Computed values

3C-SiC in F-43m, Al on Si's site next to B on Si's site, in its lowest form at each charge / DD-r²SCAN (remark: the pair may not be bound; not checked against measurements) / minimum principal component of the elastic dipole tensor, charge state -2, Fermi level at the valence band maximum (positive for expansion): -3.3 eV / intermediate principal component of the defect elastic dipole in charge state -2, Fermi energy at the valence-band maximum, positive for a defect that expands the host: -2.7 eV / highest principal component of the elastic dipole tensor, P_max (charge state -2, Fermi level at the valence band maximum, positive for expansion of the host): -2.1 eV
beta-Ga₂O₃, lithium–sulfur defect pair (LiGa–SO), in its lowest form at each charge / DD-r²SCAN (remark: not checked against measurements) / minimum principal component of the elastic dipole tensor, charge state +2, Fermi level at the valence band maximum (positive for expansion): 6.0 eV / intermediate principal component of the defect elastic dipole in charge state +2, Fermi energy at the valence-band maximum, positive for a defect that expands the host: 14.1 eV / highest principal component of the elastic dipole tensor, P_max (charge state +2, Fermi level at the valence band maximum, positive for expansion of the host): 30.4 eV
diamond-cubic Ge in Fd3̄m, No. 227, sulfur-vacancy complex (SGe–VGe), in its lowest form at each charge / DD-r²SCAN (remark: the spin is unsure) / P_min (q = 0), lowest principal value of the elastic dipole tensor Pij (P > 0 for expansion): -10.9 eV / middle principal value of the elastic dipole tensor Pij at q = 0 (positive = expands the crystal): -10.9 eV / largest principal value of the elastic dipole tensor in charge state 0 (positive for lattice expansion): 1.1 eV
zinc-blende InP in F-43m, P on In's site next to Sn on In's site, in its lowest form at each charge / DFT-r2SCAN / minimum principal component of the elastic dipole tensor, charge state +1, Fermi level at the valence band maximum (positive for expansion): -7.2 eV / intermediate principal component of the defect elastic dipole in charge state +1, Fermi energy at the valence-band maximum, positive for a defect that expands the host: -7.1 eV / highest principal component of the elastic dipole tensor, P_max (charge state +1, Fermi level at the valence band maximum, positive for expansion of the host): 2.4 eV
wurtzite GaN in P6₃mc, No. 186, iron–magnesium defect pair (FeGa–MgGa), in its lowest form at each charge / DD-r²SCAN (remark: not checked against measurements) / P_min (q = 0), lowest principal value of the elastic dipole tensor Pij (P > 0 for expansion): 0.3 eV / middle principal value of the elastic dipole tensor Pij at q = 0 (positive = expands the crystal): 5.4 eV / largest principal value of the elastic dipole tensor in charge state 0 (positive for lattice expansion): 6.6 eV
wurtzite AlN in P63mc, Sc on Al's site next to interstitial N, in its lowest form at each charge / DFT-r2SCAN (remark: not checked against measurements) / P_min (q = 0), lowest principal value of the elastic dipole tensor Pij (P > 0 for expansion): 14.4 eV / middle principal value of the elastic dipole tensor Pij at q = 0 (positive = expands the crystal): 22.1 eV / largest principal value of the elastic dipole tensor in charge state 0 (positive for lattice expansion): 28.5 eV
HfSiO4 in I41/amd, La on Hf's site next to interstitial H, in its lowest form at each charge / HSEsol (remark: not checked against measurements) / P_min (q = 0), lowest principal value of the elastic dipole tensor Pij (P > 0 for expansion): 24.3 eV / middle principal value of the elastic dipole tensor Pij at q = 0 (positive = expands the crystal): 27.0 eV / largest principal value of the elastic dipole tensor in charge state 0 (positive for lattice expansion): 32.0 eV
ZrSiO₄ in I4₁/amd, No. 141, aluminum–fluorine defect pair (AlSi–FO), in its lowest form at each charge / HSEsol (remark: the supercell may bias an open shell's anisotropy; not checked against measurements) / minimum principal component of the elastic dipole tensor, charge state +1, Fermi level at the valence band maximum (positive for expansion): 4.7 eV / intermediate principal component of the defect elastic dipole in charge state +1, Fermi energy at the valence-band maximum, positive for a defect that expands the host: 6.0 eV / highest principal component of the elastic dipole tensor, P_max (charge state +1, Fermi level at the valence band maximum, positive for expansion of the host): 12.7 eV
zinc-blende GaAs, carbon–gallium defect pair (CAs–GaAs), in its lowest form at each charge / DFT-r2SCAN (remark: the spin is unsure) / minimum principal component of the elastic dipole tensor, charge state +1, Fermi level at the valence band maximum (positive for expansion): -13.1 eV / intermediate principal component of the defect elastic dipole in charge state +1, Fermi energy at the valence-band maximum, positive for a defect that expands the host: -12.0 eV / highest principal component of the elastic dipole tensor, P_max (charge state +1, Fermi level at the valence band maximum, positive for expansion of the host): -1.9 eV
alpha-Al₂O₃, calcium–germanium defect pair (CaAl–GeAl), in its lowest form at each charge / DD-r²SCAN (remark: the supercell may bias an open shell's anisotropy; not checked against measurements) / minimum principal component of the elastic dipole tensor, charge state +1, Fermi level at the valence band maximum (positive for expansion): 19.2 eV / intermediate principal component of the defect elastic dipole in charge state +1, Fermi energy at the valence-band maximum, positive for a defect that expands the host: 23.0 eV / highest principal component of the elastic dipole tensor, P_max (charge state +1, Fermi level at the valence band maximum, positive for expansion of the host): 25.9 eV
cubic BN, gallium interstitial (Gaᵢ), in the lowest form on its migration path / DFT-r2SCAN (remark: a rival form or path lies close; not checked against measurements) / minimum principal component of the elastic dipole tensor, charge state +1, Fermi level at the valence band maximum (positive for expansion): 39.3 eV / intermediate principal component of the defect elastic dipole in charge state +1, Fermi energy at the valence-band maximum, positive for a defect that expands the host: 42.8 eV / highest principal component of the elastic dipole tensor, P_max (charge state +1, Fermi level at the valence band maximum, positive for expansion of the host): 71.6 eV
ordered Hf₀.₅Zr₀.₅O₂ in Pc, No. 7, fluorine–strontium defect pair (FO–SrHf), an ordered alloy, in its lowest form at each charge / DD-r²SCAN (remark: unreliable, as a carrier is only weakly bound; not checked against measurements) / minimum principal component of the elastic dipole tensor, charge state -3, Fermi level at the valence band maximum (positive for expansion): 12.4 eV / intermediate principal component of the defect elastic dipole in charge state -3, Fermi energy at the valence-band maximum, positive for a defect that expands the host: 18.5 eV / highest principal component of the elastic dipole tensor, P_max (charge state -3, Fermi level at the valence band maximum, positive for expansion of the host): 37.5 eV
HfO₂ in Pca2₁, No. 29, carbon–yttrium defect pair (CO–YHf), in its lowest form at each charge / DFT-HSE06 (remark: not checked against measurements) / minimum principal component of the elastic dipole tensor, charge state -1, Fermi level at the valence band maximum (positive for expansion): 6.8 eV / intermediate principal component of the defect elastic dipole in charge state -1, Fermi energy at the valence-band maximum, positive for a defect that expands the host: 11.9 eV / highest principal component of the elastic dipole tensor, P_max (charge state -1, Fermi level at the valence band maximum, positive for expansion of the host): 24.4 eV
alpha-quartz SiO₂, oxygen–silicon divacancy (VO–VSi), in its lowest form at each charge / HSEsol (remark: depends on the cell's size; not checked against measurements) / P_min (q = 0), lowest principal value of the elastic dipole tensor Pij (P > 0 for expansion): -31.4 eV / middle principal value of the elastic dipole tensor Pij at q = 0 (positive = expands the crystal): -7.4 eV / largest principal value of the elastic dipole tensor in charge state 0 (positive for lattice expansion): 14.1 eV
cuprite (Cu₂O), nitrogen–nitrogen defect pair (NO–NO), in its lowest form at each charge / DFT-r2SCAN (remark: the spin is unsure; the supercell may bias an open shell's anisotropy; not checked against measurements) / P_min (q = 0), lowest principal value of the elastic dipole tensor Pij (P > 0 for expansion): -2.9 eV / middle principal value of the elastic dipole tensor Pij at q = 0 (positive = expands the crystal): -2.8 eV / largest principal value of the elastic dipole tensor in charge state 0 (positive for lattice expansion): -0.5 eV
rhombohedral LaAlO3 in R-3c, interstitial Ge, in the lowest form on its migration path / DFT-HSE06 (remark: rough, as the host's stress is far from linear; depends on the cell's size; a rival form or path lies close; not checked against measurements) / P_min (q = 0), lowest principal value of the elastic dipole tensor Pij (P > 0 for expansion): 27.0 eV / middle principal value of the elastic dipole tensor Pij at q = 0 (positive = expands the crystal): 32.5 eV / largest principal value of the elastic dipole tensor in charge state 0 (positive for lattice expansion): 41.5 eV